compound & symmetry & case & measured & method & result \\
\hline
VWN$_2$ (vanadium tungsten nitride) & P6$_3$/mmc & - & - & vdW-DF2 & electronic density of states near the Fermi level (within about 0.2 eV) 0.277 states/eV per atom \\
CoFe intermetallic & Cmmm & - & CoFe (Pm-3m): ordered moment = 2.9 μB (for Fe) & WC & electronic density of states near the Fermi level (within about 0.2 eV) 0.914 states/eV per atom; Fermi-surface average of v$_F$ 3.592 10⁵ m/s; spin polarization P close to the Fermi level -57.89 %; highest spin moment of any atom 2.514 μB \\
FNbP & P$\bar{6}$m2 & - & - & r2SCAN & electronic density of states near the Fermi level (within about 0.2 eV) 0.404 states/eV per atom \\
Ni4AlSi & P-6m2 & on the lattice of Ni4InSi & - & revTPSS & electronic density of states near the Fermi level (within about 0.2 eV) 0.613 states/eV per atom \\